| Formula | Symmetry | System | Theory | Remark | Result |
|---|---|---|---|---|---|
| Ge3Si8C | P3m1 | Sn dopant on a Si site (SnSi) (site 5 of 8), on 1 of 32 sublattice sites | N12 | doubtful: it includes the strain energy of another functional's geometry | substitution energy 1.00 eV |
| BaMo2F8 | Immm | (010) face, 8.3 Å thick | r2SCAN+D3(BJ) | not the ground state | specific surface energy 0.23 J/m^2 |
| MgCu2SiSSe3 | Cm | Cl substituting for S, 1 in 4 | HSE06 | doubtful: it includes the strain energy of another functional's geometry | substitution energy 1.19 eV |
| PtPd2Ge4 | R-3m | (11-20) face, 9.8 Å thick | PBEsol | - | density of states within about 0.2 eV of the Fermi energy 0.368 states/eV per atom |